DFT results

Calculations on Mo$_5$Ge$_3$ in No. 140 (-1.5% uniaxial strain along [001]) with r2SCAN meta-GGA yield a density of electronic states g(E) within roughly 0.4 eV on either side of the Fermi level of 0.616 states/eV per atom, a strain-induced change in total energy of 3.307 meV per atom and a tension-positive uniaxial stress of -4.768 GPa.
Calculations on TlInMnSnI6 in R3 with HSE06 hybrid DFT yield a density of 5.006 g/cm³, an avg. NN distance r$_{NN}$ of 3.068 angstrom, a unit cell dimension a of 8.375 angstrom, a length of lattice vector c of 20.55 angstrom and a mean distance d$_{avg}$ of the 6 nearest atoms from the In site of 3.527 angstrom.
With GGA-PBEsol, we obtain for Bi$_4$Pt$_4$Ti$_3$ in No. 121 (+2% biaxial strain in the (100) plane, other dimensions held) a calculated E$_g$ of 0.18 eV.
Calculations on Ni$_3$Ru$_4$Cu in No. 10 with GGA-PBEsol yield a V/N of 12.2 Å^3/atom.
Calculations on Mg2HfPb in P4/mmm (+4.5% shear strain between [100] and [001]) with HISS yield a density of electronic states g(E) within roughly 0.2 eV on either side of the Fermi level of 0.342 states/eV per atom, an average Fermi velocity of 7.383 10⁵ m/s, a strain-induced change in total energy of 7.126 meV per atom and a shear component of the stress tensor of 2.254 GPa.
With r²SCAN+D3(BJ), we obtain for SbTeBr in No. 156 a strong optical absorption onset E$_{onset}$ at 10 μm⁻¹ of 1.787 eV, an optical reflectance for 589 nm light of 41.34 %, a n(589 nm) of 4.415, a k (589 nm) of 0.887, a n(193 nm) of 0.751 and a k (193 nm) of 1.614.
Calculations on B$_3$AlNAs$_3$ in No. 156 with HSE06 hybrid DFT yield a density of electronic states g(E) within roughly 0.2 eV on either side of the Fermi level of 0.100 states/eV per atom.
Calculations on Ir$_3$B$_2$ in No. 74 (-1.5% uniaxial strain along [001]) with DFT-LDA yield a density of electronic states g(E) within roughly 0.2 eV on either side of the Fermi level of 0.363 states/eV per atom.
Calculations on NaBSe2 in I-42d (on the lattice of AgBSe2) with M08-HX yield a calculated E$_g$ of 5.41 eV.
With AM05, we obtain for Pt$_2$Si$_3$ in No. 194 a density of electronic states g(E) within roughly 0.2 eV on either side of the Fermi level of 0.285 states/eV per atom.
With r2SCAN meta-GGA, we obtain for Pd$_3$Cu$_3$C$_2$ in No. 155 (remark: doubtful: it includes the strain energy of another functional's geometry) an E$_f$ of 0.35 eV atom⁻¹.
With vdW-DF3-opt2, we obtain for ZnKAs in No. 194 a calculated E$_g$ of 0.17 eV.
Calculations on Ru$_3$V$_2$ in No. 139 with MACE-MPA-0 (machine-learned potential) yield an E$_f$ of -0.17 eV atom⁻¹.
With DFT-LDA, we obtain for ordered Al$_{1.5}$Ga$_{0.5}$Se$_3$ in No. 8 (-1.5% biaxial strain in the (001) plane) (remark: doubtful) an electron effective mass of 0.26 m0.
Calculations on D019 V3Sn in P63/mmc (-1% biaxial strain in the (0001) plane) with MS2 yield a density of electronic states g(E) within roughly 0.2 eV on either side of the Fermi level of 1.137 states/eV per atom.
With r2SCAN meta-GGA, we obtain for a two-dimensional (2D) nanosheet of CdCl$_2$ a valence band maximum below the vacuum level of 8.39 eV.
Calculations on AlPbPt$_6$ in No. 123 with PET-OMat-S (machine-learned potential) yield an arithmetic mean of the Voigt and Reuss shear moduli of 51.56 GPa, a modulus of elasticity (Hill average) of 141.4 GPa, a second-order elastic constant C$_{11}$ of 229.7 GPa, a second-order elastic constant C$_{12}$ of 169.9 GPa, a second-order elastic constant C$_{13}$ of 152.6 GPa and a second-order elastic constant C$_{33}$ of 240.0 GPa.
Calculations on ordered Sc$_{0.6}$In$_{0.2}$Al$_{0.2}$N in No. 160 (+1.5% biaxial strain in the (10-10) plane) with GGA-PBEsol yield a V/N of 11.1 Å^3/atom.
With r²SCAN+rVV10+SOC, we obtain for ordered Al$_{0.25}$Ga$_{0.75}$SnSe in No. 6 (on the lattice of AlGa3Sn4Te4) a calculated E$_g$ of 0.00 eV.
With r2SCAN meta-GGA, we obtain for NbAl$_3$O$_7$ in No. 62 an E$_f$ of -2.89 eV atom⁻¹.
With LAK, we obtain for Ga$_5$AuCo$_4$ in No. 123 a density of electronic states g(E) within roughly 0.2 eV on either side of the Fermi level of 0.386 states/eV per atom, a DOS spin polarization near E$_F$ of 3.29 % and a maximum spin magnetic moment on a single atom of 0.912 μB.
With CAM-B3LYP, we obtain for ordered Sr$_{0.75}$Ca$_{0.25}$ZrO$_3$ in No. 111 a calculated direct gap E$_g$,dir of 8.561 eV.
Calculations on AlAuNi$_2$ in No. 123 with r2SCAN meta-GGA yield a bulk elastic modulus of 181 GPa.
Calculations on Zn$_7$CaO$_8$ in No. 156 with r2SCAN meta-GGA yield an electron effective mass of 0.22 m0.